Calculated properties

a shorted capacitor of polar (Pca21) Hf0.5Zr0.5O2 (001) between Ti-ended TiN(111) electrodes, 8 cation planes thick, ordered alloy, rock-salt TiN strained to fit the film, abrupt single-domain model, polarization counted from cubic fluorite, polarized from bottom to top, with one added O atom between cation planes 5 and 6 from the bottom, one per 79 Å², neutral cell
functional: r2SCAN+rVV10
remark: not checked against measurements; the added atom left the layer that it was put in; the film became distorted at an interface
energy to add one O relative to O2 at 0 K, uncorrected: -4.93 eV
defect-induced Bader electron gain of the bottom electrode's own atoms: -0.03
net electrons gained by the top electrode's host atoms from the defect (QTAIM): 0.03
Bader charge of the added O: -1.29 e